Calculated properties

TaRu2RhAl2 (space group P4mm) by GGA-PBEsol -> density of states within about 0.4 eV of the Fermi level 0.444 states/eV per atom
ordered W0.25Mo0.75S1.5Te0.5 (space group P-6m2, no. 187), neutral Mo_{i}, 36-atom cell by r2SCANh (remark: doubtful: the cells may differ in a second way, such as a distortion that only some of them made, so their differences needn't come from the stated change) -> net spin moment of the cell 2 μB, largest spin moment on one atom 0.817 μB